First-principles data

When non-crystalline SiN₀.₆₁₃ (ρ = 2.821 g/cm³) is calculated with r2SCAN+rVV10 (remark: a learned potential made the glass; this method failed its lab check; its conductivities tend to be low), the kAF (T = 300 K) is 1.00 W/mK and the α(300 K) is 0.506 mm²/s.

We ran r2SCAN+rVV10 on non-crystalline Te-Si-Ge (23 at.% Si and 11 at.% Ge, balance Te) (remark: a learned potential made the glass; this method failed its lab check; its conductivities tend to be low) and found that its kAF (T = 300 K) is 0.116 W/mK and its α(300 K) is 0.105 mm²/s.